HSE06-D3(BJ)//r2SCAN+rVV10 with a ωB97M-V cluster correction gives the etch step (*O)SiF3 + Cl(g) → *O• + SiClF3(g) (Cl• breaking the last Si-O back bond, from the Si side; once the site has reacted with 2 HF) on α-cristobalite SiO2(101) with 4.9 F per nm² (1.63 nm² cell) (remark: not checked against measurements) a ΔE_des of the gaseous product of 0.39 eV.
rev-vdW-DF2//r2SCAN+rVV10 gives the etch step *W + *NH2 + HF(g) → *W-F + NH3(g) (HF turning NH2 into NH3; once the site has reacted with 2 HF) on bare tetragonal W2N(001), of the β-Mo2N type (in-plane supercell area: 1.46 nm2) (remark: not checked against measurements; a better way to the gas may need less; its electronic state is in doubt; the surface is metastable, as it has a lower form) a ΔE_des of the gaseous product of 1.81 eV.
HSE06-D3(BJ)//r2SCAN+rVV10 predicts that the etch step (*N)2(*NH)Si(OH) + HF(g) + NH3(g) → (*N)(*NH)SiF(OH) + *NH + NH3(g) (HF breaking the Si-N back bond (to *N), with NH3 as the proton's relay) on OH/NH-terminated β-Si3N4(0001) (6.0 OH/nm², 6.0 NH/nm²) (lateral cell size: 1.50 nm²) (remark: not checked against measurements; a better way to the gas may need less; the surface is metastable, as it has a lower form) has a desorption energy E_des of the volatile product of 0.34 eV.